First-principles data

PET-OMat-S (machine-learned potential) gives a sheet of Ge2CrWTe6 a heat of formation of 0.01 eV atom⁻¹.
r²SCAN+D3(BJ) gives a Zn dopant on a Cu site in CuBiSCl2 (space group Cmcm, #63) (16.7% Zn) a cell length a of 4.175 Å, a cell parameter along the b axis of 12.28 Å, a c-axis length of 8.507 Å, a mean dopant-site bond length (CN = 2) of 2.354 Å and a volume change per atom of 2.275 %.
DFT-r2SCAN predicts that a sheet of TiOBr (space group Pmmn) (2 layers) has a workfunction of 4.87 eV.
SCAN gives a sheet of 2H-WTe2 (1 layer) an ionization potential (IP) of 4.78 eV.
DFT-PBE gives L10 NiPd (space group P4/mmm) a volume per atom of 13.2 Å³/atom.
PET-OMat-S (machine-learned potential) gives neutral antisite Hf on the Zr sublattice (next to 3 C and 3 N) in HfZr2CN2 (space group P3m1, #156) (24-atom cell, from the pure elements) a defect formation energy of -0.08 eV.
DFT-r2SCAN gives neutral F in an interstitial position in ordered Cd0.5Hg0.5S0.5Se0.5 (space group R3m, #160) (28-atom cell, from the pure elements) a defect formation energy of -1.77 eV.
DFT-HSE06 gives a (001)-oriented surface of anatase HfO2 (13.2 Å film) an electron affinity χ of 1.89 eV. In the lab, HfO2 (phase not stated) shows an electron affinity of 2.7 eV.
DFT-PBEsol predicts that a (001)-oriented surface of cobalt phosphide Co2P (space group Pnma, #62) (13.1 Å film) has an average DOS within approximately ±0.2 eV of the Fermi level of 1.188 states/eV per atom.
DFT-PBEsol gives a neutral O vacancy (next to 6 Mg) in magnesium zinc oxide Mg2ZnO3 (space group P-3m1, #164) (24-atom cell, from the pure elements) a defect formation energy of 6.71 eV.
DFT-PBE predicts that HfSiO4 (space group P21/c, #14) has a heat of formation of -2.86 eV atom⁻¹. Measurements on HfSiO4 (hafnon (zircon structure), I41/amd) find a formation enthalpy of -2050.6 kJ/mol (298 K, drop solution calorimetry).
DFT-PBEsol gives a (110)-oriented surface of ordered Mg0.5Cd0.5Te (space group I-42d, #122) (9.1 Å film) a calculated band gap of 1.98 eV.
DFT-PBE gives Mn substituting for Li in LiSr3SbO6 (space group R-3c) (1 in 4) a substitutional energy of 3.37 eV.
SevenNet-l3i5 (machine-learned potential) predicts that the strontium scandium hafnium germanide SrSc2HfGe2 (space group I4mm, #107) has a shear modulus (VRH average) of 25.15 GPa, a Hill-averaged Young's modulus of 66.55 GPa, a C11 of 88.58 GPa, a C12 of 61.75 GPa, a C13 of 41.41 GPa and a C33 of 98.74 GPa.
DFT-PBEsol predicts that a (010)-oriented surface of scandium manganese nickel phosphide ScMnNi2P2 (space group Pmc21, #26) (20.6 Å film) has an average DOS within approximately ±0.2 eV of the Fermi level of 0.648 states/eV per atom, a DOS spin polarization near EF of -13.71 % and a maximum site-projected spin moment of 2.919 Bohr magnetons.
DFT-PBEsol predicts that the (10-10) surface of wurtzite ZnSe (space group P63mc) (6.9 Å film) has an electron affinity χ of 3.83 eV. In experiments on ZnSe (F-43m), the electron affinity is 4.09 eV (approximate value).
DFT-PBEsol gives Rb2ClF (space group P4/mmm, #123) a D_calc of 3.141 g/cm^3, an avg. NN distance rNN of 3.099 Å, an average distance from F to its 6 nearest neighbors of 3.100 Å and an average distance from Cl to its 6 nearest neighbors of 3.100 Å.
DFT-PBEsol predicts that a (001) film of ordered Sn0.5Ge0.5O2 (about 8 Å thick ({101} on the underlying tetragonal axes)) has a calculated minimum direct band gap of 1.000 eV.
DFT-PBEsol predicts that the Ta-W compound TaW (space group Cmmm, #65) has a heat of formation of -0.06 eV atom⁻¹.
DFT-PBEsol gives a Ga dopant on an Al site in aluminum vanadium carbide AlVC2 (space group R3m, #160) (1 in 7) a cell length a of 3.253 Å, a c-axis length of 15.31 Å and a volume change per atom of 0.206 %.
HSEsol predicts that Si substituting for Ga in a sheet of GaAlTe2 (under -0.8% of biaxial strain in its plane, 1 in 9) (remark: doubtful) has a workfunction of 3.55 eV.
DFT-r2SCAN predicts that As substituting for S in Cd2SSe (space group P4/nmm) (1 in 8) has an average DOS within approximately ±0.4 eV of the Fermi level of 0.251 states/eV per atom.
DFT-r2SCAN gives an Al dopant on a Si site (site 2 of 2) in ordered Sn0.25Ge0.25Si0.5O2 (space group P1, #1) (1 in 4) a substitutional energy of 2.72 eV.
r²SCAN+rVV10 predicts that a sheet of Sn2Ge2H (with Cl for the outermost H) (remark: doubtful: the gap is so narrow that the bands may be crossed or inverted) has a calculated band gap of 0.12 eV.
DFT (LDA) gives a (11-20)-oriented surface of ordered MgS0.5Te0.5 (space group P3m1, #156) (6.4 Å film) an electron affinity χ of 3.11 eV.
DFT-PBE gives an As dopant on a Se site in potassium sodium selenide KNaSe (space group F-43m, #216) (1 in 8) (remark: doubtful: it includes the strain energy of another functional's geometry) a substitutional energy of 2.92 eV.
rev-vdW-DF2 gives a (100)-oriented surface of Ti2BC (space group P21/m, #11) (8.7 Å film) (remark: doubtful: it includes the strain energy of another functional's geometry) a surface energy of 1.95 J m-2.
PET-MAD-S 1.6 (machine-learned potential) gives a neutral N vacancy (site 3 of 4) in titanium niobium nitride Ti7NbN8 (space group C2/m, #12) (32-atom cell, from the pure elements) a defect formation energy of 2.29 eV.
r²SCAN+D3(BJ) gives the (010) surface of orthorhombic CaCl2 (space group Pnnm) (9.7 Å film) an ionization potential (IP) of 8.12 eV.
DFT-PBE gives a Ta dopant on a Nb site in NbSi3C4 (space group P3m1, #156) (1 in 4) (remark: doubtful: it includes the strain energy of another functional's geometry) a substitutional energy of -0.25 eV.
HSEsol gives Se substituting for P (8-fold site) in Sr3P4 (space group Cc) (1 in 16) a calculated largest energy gap near the Fermi level of 0.635 eV and a calculated energy of the lowest unoccupied state relative to the highest occupied state of 0.000 eV.
DFT-r2SCAN gives CrB-type ZrNi an average DOS within approximately ±0.2 eV of the Fermi level of 0.574 states/eV per atom and a mean carrier speed at the Fermi energy of 3.513 10⁵ m/s.